Simulation summary

formula  theory  remark  activation barrier relative to the adsorbed reactant [eV]
dissociation of adsorbed cyclo[C(C(C)(CH<sub>3</sub>))CHCHC(CH<sub>2</sub>)CHCH] into cyclo[C(C(C)(CH<sub>3</sub>))CHCC(CH<sub>2</sub>)CHCH]* and H* on Ru(0001)  optB88-vdW//rev-vdW-DF2  the same calculation in rev-vdW-DF2 missed its lab check  1.01
reaction MoHCp(CO)2* → MoCp(CO)2* + H* on Mo(110)  RPBE//rev-vdW-DF2  the top lies below the separated reactants or products  -0.02